DFT results

Formula; Case; Theory; Remark; log10(k_1/s⁻¹), forward step, T = 200 °C; log10(k_1/s⁻¹), forward step, T = 300 °C; log10(k_1/s⁻¹), forward step, T = 400 °C; log10 of the site-normalized backward rate constant in s⁻¹ at unit coverages, 300 °C
C2H2* → 2 CH* on I-precovered Rh(111) (4.0 I/nm²); 1.01 nm² surface supercell; harmonic transition-state theory on RPBE//rev-vdW-DF2; only an estimate, as no saddle converged; 7.4; 8.3; 9.0; 4.3